Calculated properties

r2SCAN predicts that orthorhombic K2SiN2 in Ibam has a mean electron mass of 0.42 m_e. r2SCAN predicts that trigonal EuIr2P2 in P3_221 has a mean electron mass of 1.10 m_e. r2SCAN+rVV10 predicts that HgBr2 in P-3m1 has a mean electron mass of 0.27 m_e. r2SCAN+U gives orthorhombic Ba2CrO4 in Pnma a mean electron mass of 1.40 m_e. r2SCAN+rVV10 gives triclinic C14H26Cu2N4O10 in P-1 a mean electron mass of 10.00 m_e. r2SCAN+rVV10 gives K2CuNbSe4 in Fddd a mean electron mass of 1.60 m_e. r2SCAN gives monoclinic InGa2AlS6 in C2/c a mean electron mass of 0.24 m_e. r2SCAN gives monoclinic Rb2LuSi4O10F in P2_1/m a mean electron mass of 0.50 m_e. r2SCAN+rVV10 gives orthorhombic Cs2CaZnAs2 in Ibam a mean electron mass of 0.52 m_e. r2SCAN predicts that monoclinic FeAsTe in P2_1 has a mean electron mass of 2.90 m_e. r2SCAN predicts that orthorhombic Zn2InPN4 in Pmn2_1 has a mean electron mass of 0.27 m_e. r2SCAN+rVV10 gives CsTmCoS3 in Cmcm a mean electron mass of 3.30 m_e.